First-principles data

formula  functional  nearest-neighbour distance to W at the saddle point for the most facile hop [angstrom]  transition-state height above the clean surface's topmost atom, for the lowest-barrier hop [angstrom]  atoms-in-molecules (AIM) charge at the saddle point of the minimum-barrier hop [e]  absolute Hirshfeld spin moment of the adatom at the saddle point of the easiest hop [μ_B]
single W adatom on W(110) under 1.5% biaxial tensile strain  r²SCAN+rVV10  2.39  1.86  -0.17  0.00